{"formula": "Cd2SeS", "sg": "P-4m2, no. 115", "xc": "r2SCAN and r2SCAN+rVV10", "remark": "signs depend on the cell's orientation", "electro-optic coefficient r51 [pm/V]": -3.45, "electro-optic coefficient r13 [pm/V]": -3.43}
{"formula": "KGd2CuS4", "sg": "Cmcm", "xc": "r2SCAN", "K RMS displacement per axis at 298 K [Å]": 0.135, "Gd RMS displacement per axis at 298 K [Å]": 0.084, "Cu RMS displacement per axis at 298 K [Å]": 0.111, "S RMS displacement per axis at 298 K [Å]": 0.094}